Simulation summary

Compound & Space group & Case & Theory & Remark & Formation energy per atom [eV atom⁻¹] \\
\hline
WMoTe$_{4}$ & Pmn2$_{1}$, no. 31 & freestanding sheet, 1-layer slab & DFT (LDA) & doubtful: it includes the strain energy of another functional's geometry & -0.1 \\